According to r2SCAN, the (111) surface of SrCa(O2)2 in P4/mmm (remark: perhaps lowered by a distortion) has a surface energy of 0.62 J/m².
At the r2SCAN level, the (100) surface of Ba2BiV2O7(PO4) in P21/c (remark: perhaps lowered by a distortion) shows a surface energy of 0.51 J/m².
According to r2SCAN, the tetragonal ThTcCoSi2(116) surface in I-4m2, no. 119 (without spin polarization) has a surface energy of 1.82 J/m².
At the r2SCAN level, the (111) surface of Ca4AlTaO8 in P21/c shows a surface energy of 1.06 J/m².
At the r2SCAN level, the monoclinic CuHg8Cd7O16(110) surface in C2/m, no. 12 shows a surface energy of 0.89 J/m².
At the r2SCAN level, the tetragonal W3ReGa(001) surface in P4/nmm, no. 129 shows a surface energy of 1.59 J/m².
According to r2SCAN, the (114) surface of BiTh2TaO8 in I-42m has a surface energy of 1.02 J/m².
According to r2SCAN, the tetragonal Li4SrMg4(100) surface in I4/mmm, no. 139 has a surface energy of 0.45 J/m².
At the r2SCAN level, the alpha-PbO2-type germanium oxide(011) surface shows a surface energy of 1.43 J/m².
At the r2SCAN level, the orthorhombic Sr3SnO5(011) surface in Imma, no. 74 shows a surface energy of 1.07 J/m².
According to r2SCAN, the tetragonal Pt3Sn(211) surface in I4/mmm, no. 139 has a surface energy of 1.29 J/m².
At the r2SCAN level, a (201) slab of tetragonal PdSe (palladium monoselenide) in P42/m, no. 84 shows a surface energy of 0.84 J/m².